Calculated properties

Compound; Symmetry; Theory; DOS at E_F [per eV per atom]
AlIn2Pd4Ca; R-3m; r²SCAN; 0.32
Ir3NiMg2Si4; P-4m2; r²SCAN; 0.37
Sn3Mn; P-1; r²SCAN; 0.48
RuCoZrSc; F-43m; r²SCAN; 0.32